* Pd2B (Pnnm, no. 58): r²SCAN (remark: not checked against measurements) ballistic conductance per unit area across the (111) plane 0.557 ×10¹⁵ S/m², ballistic conductance per area, mean over all planes 0.629 ×10¹⁵ S/m²
* free-standing (-101) slab of monoclinic (P21/c) HfO2 with 8 cation layers, bare slab subjected to a biaxial strain of -1.5%: r²SCAN+rVV10 (remark: the same calculation in HSE06 missed its lab check; the k-mesh can miss a band edge) average bulk-referenced IP of the two surfaces 6.88 eV
* BuNH2 adsorbed on Ru(0001), with a full layer of H in fcc hollows, coverage 0.99 per nm², intact: vdW-DF2 (remark: not checked against measurements) adsorbate binding energy Eb (more negative = stronger binding) -0.50 eV
* clean molybdenum (110) surface, MoO2Br2 adsorbed on a full inhibitor layer of bis(dimethylamino)dimethylsilane (bound by SiMe2(NMe2)2 → SiC6H17N2* + ½ H2; 2.0 per nm²), less one molecule per cell,, 1.54 nm² supercell: transition-state theory on rev-vdW-DF2//r²SCAN+rVV10 (remark: not checked against measurements; with estimated vibrations) Arrhenius parameter Ea of molecular desorption at 400 °C 5.31 eV, log10 of the first-order rate constant for molecular desorption in s⁻¹ at 250 °C -33.0, log10 of the first-order rate constant for molecular desorption in s⁻¹ at 400 °C -21.6, log10 of the first-order rate constant for molecular desorption in s⁻¹ at 550 °C -14.3
* gas-phase dissociation ZnMe(CH2Ph) → ZnMe + CH2Ph: B2GP-PLYP-D3(BJ)//ωB97X-D3(BJ) (remark: not checked against measurements; spin-contaminated) dissociation energy at 0 K 2.74 eV
* the second intermediate in the aqueous oxidation of the Ge-Si bond of Ge(OSiH3)2(SiH3)-SiH3 (a cluster model of SiGe under its native oxide) by peracetic acid, 3 further explicit waters, etchant at 1 mol/L, multistep oxidation; at this point: with the bond whole: B3LYP-D4/C-PCM d(Ge–Si) for the bond to the leaving group 2.457 Å
* Ge–H bond-breaking reaction between the HF2⁻ anion and the Ge model cluster GeH(GeH3)2-H with water as solvent, direct reaction in 1 M etchant without forming an adduct, 2 extra explicit solvent waters: r²SCAN-D4/SMD//B3LYP-D4 (remark: this method missed its lab check; the change with temperature is unreliable; ωB97M-V's barriers for Ge and SiGe are far above those from measured etch rates) log10 of the per-bond transition state theory rate in s⁻¹ at 80 °C in 1 M etchant -6.4
* amorphous form of InGaZnO4, Ga atom (bonded to 4 O; 3.55 Å from the defect) at an O vacancy (charge +2; the missing O was bonded to 2 In and 1 Zn; nearest metals Zn at 2.0 Å, In at 2.1 Å, In at 2.3 Å, Zn at 2.7 Å and Zn at 3.1 Å): HSE06 on r²SCAN geometries (remark: such values missed their lab check; a learned potential made the glass) ⁷¹Ga C_Q 10.5 MHz
* SiOCN (amorphous, 11 at% H, model formula Si40O40N18C10H14), reaction Si-N + H2 → Si-H + H-N of one molecule with one Si-N bond, at one 1.73 Å bond picked as typical, with the attacked Si bonded to 2 O, 1 N and 1 C, and the leaving N to 3 Si at angles of 116° and 118° to the bond, before the molecule comes: r²SCAN+rVV10 (remark: the glass is a bond-switching model) Bader charge on the attacked Si atom 3.09 e, Bader charge q(N) of the leaving atom -2.32 e
* low quartz (silicon dioxide), Zr_Si-H_i pair, defect charge +1, C1 point symmetry: HSE06 at r²SCAN's lattice bond length r(H–O) in the defect centre 0.986 Å, H···A distance (A = nearest acceptor faced by the defect H, here O) 1.942 Å
* diamond cubic silicon, Bi_Si-v_Si pair, total magnetic moment 2 μB for q = +1 and 1 μB for q = 0: DD-r²SCAN (remark: the spin is unsure; may be a broken-symmetry spin state) charge-state transition level (0/+) referenced to the VBM 0.13 eV, charge-state transition level (0/+) under the CBM 1.02 eV
* wurtzite AlN (P63mc), vacancy of Al next to a vacancy of N, charge -1, spin 1/2, about Cs symmetry, nucleus: Al with 4 N at 1.88 to 1.90 Å, 3.02 Å from the atom with the most spin, mean of 2 alike: HSE06 ²⁷Al CQ -2.22 MHz, η_EFG 0.78, atomic spin population (Voronoi partitioning) 0.002 electrons, spin-up minus spin-down s occupation in the atom's PAW sphere 0.001 electrons, Np↑ − Np↓ in the atom's PAW sphere 0.001 electrons
* Pca2_1 ZrO2:Ge with 3.12% Ge on the cation sublattice and 3.12% uncompensated O vacancies on the O sublattice, cell and ions relaxed to zero stress, single Zr31GeO62 SQS cell, single-domain state, 1 along the long axis, 3 along P measured from the fluorite phase: r²SCAN+rVV10 (remark: not checked against measurements) e33 -1.66 C/m2, e31 -1.61 C/m2, e32 -2.04 C/m2, e15 -0.23 C/m2, e24 0.70 C/m2
* rock-salt magnesia, point defect Ti_i, dopant-favourable growth limit, μ_Ti − μ_Ti(elemental) = -0.07 eV: r²SCAN with HSE06 band edges (remark: a lower state may be missing; the guest may have taken a host atom's site; an unsure finite-size correction; not checked against measurements) formation energy in the +4 charge state with the Fermi level at the valence band maximum -4.83 eV
* carbon (Fd-3m, no. 227), point defect Ir_C, defect charge of +1: HSE06 (remark: from a small supercell, whose images affect the defect strongly) interatomic separation r(Ir-C) for the 4 C atoms closest to Ir 1.82 Å, Ir–C stretching force constant for the 4 nearest C neighbors 36.2 eV/Å²
* a-In–Ga–Zn–O with cation ratio In:Ga:Zn = 3:1:1, O atom (bonded to 3 In; 3.45 Å from the defect) at an O vacancy (charge 0; the missing O was bonded to 4 In; nearest metals In at 1.9 Å, In at 2.0 Å, In at 2.6 Å, In at 2.6 Å and In at 3.6 Å): r²SCAN (remark: not checked against measurements; a learned potential made the glass; with the core hole its sign may differ) initial-state O 1s core-level binding energy shift relative to the O average in the defect-free film -0.20 eV, defect-induced initial-state shift in the O 1s binding energy of the same atom 0.03 eV
* amorphous In-Zn-O with In:Zn = 1:3, O atom (bonded to 3 In and 1 Zn; 2.41 Å from the defect) at an O vacancy holding two H (charge +2; as one H on metal and a hydroxyl; the missing O was bonded to 1 In and 3 Zn; nearest metals Zn at 2.0 Å, Zn at 2.3 Å, Zn at 2.4 Å, In at 2.4 Å and Zn at 3.2 Å): HSE06 on r²SCAN geometries (remark: such values missed their lab check; a learned potential made the glass) ¹⁷O QCC (C_Q) 1.93 MHz
* aqueous oxidation of the Si-Si bond of SiHF-Si on an edge of a ten-atom cage cut from silicon and capped with H, as on a (100) face (a cluster model of silicon) by peracetic acid, extra explicit H2O: 3, etchant: 1 mol/L, reaction type: multistep oxidation: ωB97M-V/SMD//B3LYP-D4 (remark: this method missed its lab check; a structure keeps a stray imaginary mode) electronic energy of the second transition state relative to the separated reactants (Si-O forms, Si-Si breaks, O-O breaks and 2 H transfers) 8.6 kJ/mol
* alpha-aluminium oxide, C_Al-v_O pair, charge 0, spin 1/2, about C1 symmetry, nucleus: O with 1 C at 1.47 Å and 3 Al at 1.90 to 2.21 Å, 1.47 Å from the atom with the most spin: PBEsol on HSE06 geometries (remark: this charge is never the stable one) a_iso(¹⁷O) -5.38 MHz, ¹⁷O anisotropic hfi parameter (A∥ − a)/2 -9.16 MHz, eQV_zz/h at the ¹⁷O nucleus -7.17 MHz, atomic spin population (Voronoi partitioning) 0.051 electrons
* reaction W((CH3)3CN)2(N(CH3)2)2* + O* → W(CH3C(CH2)(CH3)N)((CH3)3CN)(N(CH3)2)2* + OH* on W(110): RPBE//rev-vdW-DF2 (remark: this method puts whole depositions too far uphill) reaction energy at infinite separation of the adsorbed species 0.75 eV
* one Br atom on free-standing monolayer h-BN with a single N vacancy, the relaxed defect's two sides differ, and one is called the upper: HSE06-D3(BJ) on r²SCAN+rVV10 geometries (remark: r2SCAN+rVV10 missed the one such barrier measured; partly strain, at r2SCAN+rVV10's lattice constant) transition-state energy for permeation relative to the free atom 2.49 eV, energy relative to ½ Br2 (at the transition state for passing through) 3.64 eV, energy relative to an adatom on the pristine sheet (at the transition state for passing through) 2.92 eV
* CaNi4Sn2 (I4/mcm), r2SCAN structure: PBEsol + Boltzmann transport with a constant mean free path (remark: the same calculation in r2SCAN missed its lab check; so anisotropic that a polycrystal's value can lie far from the mean) low-field ordinary Hall constant at 295 K for a field applied along the a direction (positive if hole-like) -2.00 ×10⁻¹⁰ m³/C, ordinary weak-field Hall coefficient at 295 K with the field along the c axis (negative for electron-like carriers) -3.34 ×10⁻¹⁰ m³/C, directional mean of the ordinary Hall coefficient for ωcτ ≪ 1 at 295 K (RH < 0 for electrons) -2.45 ×10⁻¹⁰ m³/C
* bare Mo(110) vs. a-Ta2O5 (4.7 OH/nm²), initial uptake of MoCl5 after the inhibitor 3-hexyne (100 Pa; a layer with a one-molecule gap in each cell wherever it stays), 10 Pa precursor partial pressure: transition-state theory on r²SCAN+rVV10 (no better than guessing on published processes) (remark: this method missed its lab check on sticking probabilities; first steps on ideal surfaces, not a film's selectivity; one patch of a glass that a learned potential made; the slab has a lower form; this approach missed its lab check on selectivity; uptake on Mo(110) may be too high; uptake on Ta2O5 may be too high) log10 of the Mo(110)/Ta2O5 uptake rate ratio at 250 °C 0.0, log10 of the Mo(110)/Ta2O5 uptake rate ratio at 400 °C 0.0, log10 of the Mo(110)/Ta2O5 uptake rate ratio at 550 °C 0.0
* amorphous In-Zn-O with In:Zn = 1:5, O atom (of those within 4 Å) whose 1s level changes most at an O vacancy (charge +2): HSE06 ΔSCF on r²SCAN geometries (remark: not checked against measurements; a learned potential made the glass; some sites include a lasting rearrangement of the glass) dispersion (1 s.d.) of oxygen 1s core-level shifts among 8 sites 0.53 eV